| Compound | Case | Theory | Remark | Isotropic 17O hyperfine parameter at the most spin-polarized atom in charge state 0 [MHz] |
|---|---|---|---|---|
| Hf-site In near the a-HfO$_2$/a-InGa$_3$Zn$_2$O$_8$ interface | 1.4 Å from interface 2 in a-HfO$_2$, coordinated by 6 O | HSE06 hybrid DFT | one site in one model; this method missed its lab check | -70.8 |